{"formula": "TiN", "sg": "Fm-3m", "case": "sulfur atoms randomly occupying nitrogen lattice sites, c = 12.0/100 per lattice site, or 24% relative to N sites only", "xc": "GGA-PBEsol", "typical nearest-neighbor distance d(S–S) [Å]": 2.95, "typical separation of S from its nearest N neighbour [Å]": 3.04, "typical separation of S from its nearest Ti neighbour [Å]": 2.30, "typical nearest-neighbor distance d(N–N) [Å]": 3.00, "typical separation of N from its nearest Ti neighbour [Å]": 2.02, "typical nearest-neighbor distance d(Ti–Ti) [Å]": 2.80}